According to GGA-PBE, a (010) film of HfNi (about 15 Å thick, with Ti for the outermost Hf) has a workfunction of 4.01 eV. At the RPBE level, the (110) surface plane of ZrS (zirconium monosulfide) in P4/nmm (5.1 Å thick) shows a workfunction of 3.04 eV. At the GGA-PBEsol level, the (100) surface plane of umangite (Cu3Se2) (6.2 Å thick) shows a workfunction of 5.39 eV. At the GGA-PBEsol level, a (110) thin film of IrCuAl2 (~8 Å thick) shows a workfunction of 4.85 eV.